Simulation summary

Q: What does HISS give for interstitial hydrogen near the interface of an Al2O3 layer on As-terminated GaAs(001) (3.5 Å into the amorphous Al2O3 from interface 2, the lower As-terminated (001) face of GaAs against Al2O3, bonded to 1 O at charge +1, bonded to 1 Al at charge -1, Fermi level at the VBM of GaAs, against H2 molecules) (remark: one site in one model; not checked against measurements)?
A: The defect formation energy in charge state +1 is 0.67 eV and the defect formation energy in charge state -1 is 0.47 eV.

Task: estimate the r2SCAN meta-GGA result for a Si vacancy near the interface of SiO2 on 4H-SiC(1-100) (0.2 Å into the 4H-SiC from interface 2, at a site bonded to 3 C + 1 O, Fermi level at the VBM of 4H-SiC, against Si) (remark: one site in one model; not checked against measurements).
Answer: defect formation energy in charge state -2 11.37 eV, defect formation energy in charge state -3 14.15 eV and defect formation energy in charge state -4 17.45 eV

Q: What does HSE06 hybrid DFT give for O interstitial (O_i) near the interface, m-HfO2(001) on a-SiO2 (0.1 Å into the monoclinic HfO2 from interface 1, bonded to 1 O at charge +2, bonded to 2 Si at charge -2, Fermi level at the VBM of monoclinic HfO2, against O2 molecules) (remark: one site in one model; its depth differs with its charge; not checked against measurements)?
A: The defect formation energy in charge state +1 is -0.17 eV.

Q: What does optB88-vdW//rev-vdW-DF2 give for Rh(C2H4) adsorbed on the Al/Rh-terminated (110) surface of RhAl precovered with Al at 11.9 nm⁻² (simulation cell of 1.01 nm² in the surface plane) (remark: the same calculation in rev-vdW-DF2 missed its lab check on clean surfaces)?
A: The formation energy w.r.t. Rh(s) + CH4(g) + H2(g) is 0.07 eV and the change in adsorption energy relative to the clean surface (positive = weaker binding) is -1.82 eV.